bare TiN(100) slab, reaction WOCl4 → WOCl3* + Cl* at a full inhibitor layer of butanethiol (bound by BuSH → C4H9S* + ½ H2; 5.6 per nm²), less one molecule per cell,, at a gas pressure of 10 Pa, in a 1.78 nm² simulation cell | transition-state theory on optB88-vdW//r2SCAN+rVV10 (remark: not checked against measurements; other bonds change too; the adsorbed precursor is ionized, so this holds only at about one per cell; the inhibitors move aside, over an unknown barrier; the reference layer relaxed to a lower form; the top may be a constrained point on the way into the layer; with estimated vibrations) | log10 of the surface reaction rate constant relative to the adsorbed state, k in s⁻¹, T = 400 °C 3.9
dried a-SiO2 with strained, exposed Si sites and 1.4 free OH/nm², reaction O-H* + Hf(NMe2)4 → O-Hf(NMe2)3* + HNMe2 (Hf(NMe2)4 = tetrakis(dimethylamido)hafnium) at a full inhibitor layer of aniline (bound by aniline → C6H6N* + H*; 1.4 per nm²), at a gas pressure of 10 Pa, in a 1.45 nm² simulation cell | transition-state theory on optB88-vdW//r2SCAN+rVV10 (remark: not checked against measurements; from a constrained structure, not a true saddle; one patch of a glass that a learned potential made; the slab has a lower form; with estimated vibrations) | activation energy of the reaction from the adsorbed state, from the local Arrhenius slope at 250 °C 0.72 eV | log10 of the surface reaction rate constant relative to the adsorbed state, k in s⁻¹, T = 250 °C 6.2 | log10 of the reverse rate constant in s⁻¹ at 250 °C 7.8 | log10 of the reactive sticking coefficient at 250 °C 0.0
a-HfO2 (6.7 OH/nm²) bearing O-MoOF3* from O-H* + MoOF4 → O-MoOF3* + HF, reaction MoOF3* + H2 → MoHF3(OH)*, A = 1.19 nm² per cell | ωB97M-V//r2SCAN+rVV10 (remark: not checked against measurements; one patch of a glass that a learned potential made; the precursor's own reaction is doubtful) | barrier height measured from the adsorbed state 2.17 eV | ETS relative to the separated reactants 2.08 eV | ΔEr for forming the adsorbed products from the non-interacting reactants 0.54 eV
clean Cu(111), (cyclopentadienyl)tris(dimethylamido)hafnium adsorbed on a full inhibitor layer of isopropanol (bound by iPrOH → C3H7O* + ½ H2; 3.4 per nm²), less one molecule per cell,, A = 1.48 nm² per cell | transition-state theory on optB88-vdW//r2SCAN+rVV10 (remark: not checked against measurements; with estimated vibrations) | kB T² d ln k_des/dT for molecular desorption at 250 °C 1.17 eV | log10 k_des (k_des in s⁻¹) for desorption of the intact molecule at 150 °C 5.2 | log10 k_des (k_des in s⁻¹) for desorption of the intact molecule at 250 °C 7.9 | log10 k_des (k_des in s⁻¹) for desorption of the intact molecule at 350 °C 9.7
clean Ru(0001), reaction [C6H6N]* + Si(OH)(OtBu)3 → OH* + [C6H6N]Si(OtBu)3* (Si(OH)(OtBu)3 = tris(tert-butoxy)(hydroxy)silane) at a full inhibitor layer of aniline (bound by aniline → C6H6N* + ½ H2; 1.9 per nm²), at a gas pressure of 10 Pa, in a 1.57 nm² simulation cell | transition-state theory on rev-vdW-DF2//r2SCAN+rVV10 (remark: not checked against measurements; an unconfirmed saddle; the product can fall back, so it assumes a further step that takes 1 s; with estimated vibrations) | log10 of the net rate per site in s⁻¹ at 150 °C, ignoring competing reactions -9.6 | log10 of the net rate per site in s⁻¹ at 250 °C, ignoring competing reactions -10.8 | log10 of the net rate per site in s⁻¹ at 350 °C, ignoring competing reactions -11.6